First-principles data

When W<sub>2</sub>CuSn (space group P3) is calculated with DFT-r2SCAN, the magnetic moment is 0.00 Bohr magnetons per atom. When Ho<sub>2</sub>CrO<sub>5</sub> (space group Pnma) is calculated with r2SCAN+U (remark: 4f moments left out), the magnetic moment is 0.00 Bohr magnetons per atom. When PtHg3 (space group P4/nmm) is calculated with DFT-r2SCAN, the magnetic moment is 0.00 Bohr magnetons per atom. We ran DFT-r2SCAN on In<sub>4</sub>C<sub>3</sub> (space group I-43d) and found that its magnetic moment is 0.00 Bohr magnetons per atom. We ran DFT-PBEsol on TiNb<sub>4</sub>Te<sub>8</sub> (space group P6<sub>3</sub>/mmc) (remark: the magnetic order is undecided) and found that its magnetic moment is 0.01 Bohr magnetons per atom. We ran r2SCAN0 on Li<sub>2</sub>Ca<sub>2</sub>NdYF<sub>12</sub> (space group C2) (remark: 4f moments left out) and found that its magnetic moment is 0.00 Bohr magnetons per atom. We ran DFT-r2SCAN on Cu<sub>2</sub>WO<sub>6</sub> (space group P-1) and found that its magnetic moment is 0.06 Bohr magnetons per atom. When RaTe<sub>3</sub> (space group P4bm) is calculated with r2SCAN+rVV10, the magnetic moment is 0.00 Bohr magnetons per atom. We ran r2SCAN0 on Ca<sub>5</sub>La<sub>2</sub>O<sub>6</sub> (space group R-3m) (remark: the magnetic order is undecided) and found that its magnetic moment is 0.15 Bohr magnetons per atom. When ZrCo2Ag (space group P-1) is calculated with DFT-r2SCAN (remark: the magnetic order is undecided), the magnetic moment is 0.00 Bohr magnetons per atom. We ran r2SCAN+rVV10 on InGaGe<sub>2</sub>Te (space group Imma) and found that its magnetic moment is 0.00 Bohr magnetons per atom. We ran DFT-r2SCAN on FeCo<sub>2</sub>Pd<sub>3</sub> (space group P-3m1) and found that its magnetic moment is 1.34 Bohr magnetons per atom. We ran r2SCAN+rVV10 on ScAlZrSe<sub>5</sub> (space group P6<sub>3</sub>mc) and found that its magnetic moment is 0.00 Bohr magnetons per atom. When PtAuO<sub>4</sub> (space group R-3m) is calculated with DFT-r2SCAN (remark: the magnetic order is undecided), the magnetic moment is 0.17 Bohr magnetons per atom. When Tl<sub>2</sub>Ba<sub>2</sub>GeSe<sub>5</sub> (space group P-1) is calculated with r2SCAN+rVV10, the magnetic moment is 0.00 Bohr magnetons per atom. We ran r2SCAN+U on MnIr<sub>2</sub>O<sub>5</sub> (space group P6<sub>3</sub>/mmc) and found that its magnetic moment is 0.00 Bohr magnetons per atom. We ran DFT-r2SCAN on AlHf<sub>3</sub>N<sub>5</sub> (space group Pnma) and found that its magnetic moment is 0.00 Bohr magnetons per atom. We ran DFT-r2SCAN on Cs<sub>2</sub>Au<sub>4</sub>Sn (space group F-43m) and found that its magnetic moment is 0.00 Bohr magnetons per atom. We ran r2SCAN+rVV10 on Sc<sub>7</sub>Zr<sub>2</sub>S<sub>11</sub> (space group P-1) and found that its magnetic moment is 0.00 Bohr magnetons per atom. When Pd<sub>3</sub>InAs<sub>3</sub> (space group Cm) is calculated with r2SCAN+rVV10, the magnetic moment is 0.00 Bohr magnetons per atom. When RhTiS<sub>3</sub> (space group P2<sub>1</sub>/c) is calculated with r2SCAN+rVV10, the magnetic moment is 0.00 Bohr magnetons per atom. When Ge<sub>3</sub>As<sub>2</sub>Se<sub>3</sub> (space group Cm) is calculated with r2SCAN+rVV10, the magnetic moment is 0.00 Bohr magnetons per atom. We ran r2SCAN+U on NaCo2F6 (space group P312) and found that its magnetic moment is 0.00 Bohr magnetons per atom. We ran r2SCAN+rVV10 on TbInZrS<sub>5</sub> (space group P4/nmm) (remark: 4f moments left out) and found that its magnetic moment is 0.00 Bohr magnetons per atom. We ran DFT-r2SCAN on CaPtOF2 (space group Pmm2) and found that its magnetic moment is 0.01 Bohr magnetons per atom. We ran DFT-r2SCAN on TbFe2SiC (space group Cmcm) (remark: 4f moments left out) and found that its magnetic moment is 0.00 Bohr magnetons per atom. We ran DFT-PBEsol on VCo4H5 (space group I4/m) and found that its magnetic moment is 0.15 Bohr magnetons per atom. When V3CrFe2 (space group P4/mmm) is calculated with DFT-r2SCAN, the magnetic moment is 0.24 Bohr magnetons per atom. We ran r2SCAN+rVV10 on CaBiSiO<sub>4</sub>Cl (space group P2/c) and found that its magnetic moment is 0.00 Bohr magnetons per atom. When Ta<sub>2</sub>MoN<sub>5</sub> (space group Immm) is calculated with DFT-r2SCAN, the magnetic moment is 0.00 Bohr magnetons per atom. We ran DFT-PBEsol on HoIr<sub>3</sub>B (space group Pm-3m) (remark: 4f moments left out) and found that its magnetic moment is 0.00 Bohr magnetons per atom. When Co2IrO4 (space group Imma) is calculated with r2SCAN+U, the magnetic moment is 0.00 Bohr magnetons per atom.